We ran RPA@r2SCAN on rhombohedral LiSnNO (R3m, no. 160) and found that its ΔE_f is -1.01 eV atom⁻¹.

We ran RPA@r2SCAN on trigonal MgBePH (P3m1, no. 156) and found that its ΔE_f is -0.42 eV atom⁻¹.